Calculated properties

Crystal; Space group; System; Method; Remark; Result
NdNiGe2; #63; (001) surface plane, treated as non-magnetic; r²SCAN; -; work function 3.99 eV
BaPr2CuO5; #127; -; r2SCAN+rVV10; "4f moments left out; the magnetic order is undecided"; "largest atomic moment 0.61 μB; magnetisation 0.09 T; lead of parallel spins over the best other order 0.0 meV per magnetic atom"
L12 ScAl3; -; (111) surface plane; r²SCAN; -; work function 4.37 eV
WFe15P64; #1; -; r2SCANh; -; net moment 0.00 μB per atom